Calculated properties

*CH3CH(CH3)OH → *CH3C(CH3)OH + *H on CO*-precovered Rh(111), 9.9 CO* nm⁻², supercell area of 1.01 nm²
functional: r2SCAN+rVV10//rev-vdW-DF2
remark: the same calculation in rev-vdW-DF2 missed its lab check on clean surfaces' barriers; the barrier may be too low, as DFT didn't follow the whole path; the slab's lower magnetic state isn't used
Ea from the adsorbed reactant: 0.76 eV